First-principles data

formula  case  method  remark  Bader charge on Sn [e]  total Bader charge of the ligands [e]  outward shift of the Sn atom [Å]  shortest Sn-surface bond distance, d<sub>min</sub> [Å]  remaining surface coordination of the Sn atom, ligands excluded
fluorinated (110)-oriented rutile SnO<sub>2</sub> with a surface fluorine concentration of 9.3 atoms nm⁻²  top Sn atom (originally bonded to 5 O and 1 F) carrying 4 hfac (the surface has 4 F fewer), 1.29 nm² surface cell  r²SCAN+rVV10  a state may be metastable; crowded by its periodic images; sensitive to the slab's thickness  2.72  -2.72  3.98  2.05  1